Simulation summary

Within r2SCAN+SOC, a titanium-for-silicon substitution (10-fold site) in Nb5Si3 (Fmmm, orthorhombic) (1 out of 12) (remark: doubtful: it includes the strain energy of another functional's geometry) is found to have a substitution energy of 2.86 eV.

A manganese-for-vanadium substitution in VTa4NbC6 (P3m1, trigonal) (1 out of 4) was studied in GGA-PBEsol, where its substitution energy equals 1.90 eV.

A lead-for-aluminum substitution (site 2 of 2) in SrAl2Te4 (P4/nbm, tetragonal) (1 out of 8) was studied in PET-OMat-S+D3(BJ) (machine-learned potential), where its substitution energy equals 1.29 eV.

A copper-for-cobalt substitution in Hf5Co2Pt (Fmmm, orthorhombic) (1 out of 8) was studied in SevenNet-0 (machine-learned potential) (remark: doubtful), where its substitution energy equals 0.83 eV.

Within rev-vdW-DF2, a chlorine-for-selenium substitution (site 3 of 4) in TaMo3Se8 (Pmm2, orthorhombic) (1 out of 16) (remark: doubtful: it includes the strain energy of another functional's geometry) is found to have a substitution energy of 0.12 eV.

Within r2SCAN+SOC, an iridium-for-ruthenium substitution in skutterudite LaRu4As12 (1 out of 8) (remark: doubtful: it includes the strain energy of another functional's geometry) is found to have a substitution energy of -0.88 eV.

A fluorine-for-sulfur substitution in K2MoO3S (P-1, triclinic) (1 out of 4) was studied in r2SCAN+D3(BJ) (remark: doubtful: it includes the strain energy of another functional's geometry), where its substitution energy equals -1.35 eV.

A substitutional lithium atom (site 2 of 2) in 4H-Ag (1 out of 36) was studied in PET-OMat-S (machine-learned potential), where its substitution energy equals -0.63 eV.

Within DFT-LDA, a tellurium-for-arsenic substitution (site 3 of 3) in Ga7P2As5 (I-4m2, tetragonal) (1 out of 10) (remark: doubtful: it includes the strain energy of another functional's geometry) is found to have a substitution energy of 1.10 eV.

A silver-for-palladium substitution (site 2 of 3) in Y2Pd4CuGa3 (C222, orthorhombic) (1 out of 12) was studied in r²SCAN, where its substitution energy equals 1.29 eV.

Within GGA-PBEsol, a zinc-for-gallium substitution (site 2 of 2) in BaGa4O7 (Pmn2_1, orthorhombic) (1 out of 16) is found to have a substitution energy of 3.18 eV.

Within GGA-PBEsol, a scandium-for-titanium substitution in Gd2Ti2O7 pyrochlore (1 out of 8) is found to have a substitution energy of 1.45 eV.

Within AM05, a tantalum-for-barium substitution in cubic perovskite BaFeO3 (1 out of 8) (remark: doubtful: it includes the strain energy of another functional's geometry) is found to have a substitution energy of 0.49 eV.

Within AM05, a silicon-for-aluminum substitution in CuAlI4 (I-4, tetragonal) (1 out of 5) (remark: doubtful: it includes the strain energy of another functional's geometry) is found to have a substitution energy of 2.34 eV.

Within MACE-MPA-0 (machine-learned potential), Cl substituting for Te in Hg2STe (P-4m2) (1 in 8) is found to have a substitution energy of -0.60 eV.

Within DFT-LDA, Si substituting for Ge (site 2 of 3) in Sn2Ge3 (C2/m) (1 in 18) (remark: doubtful: it includes the strain energy of another functional's geometry) is found to have a substitution energy of 0.17 eV.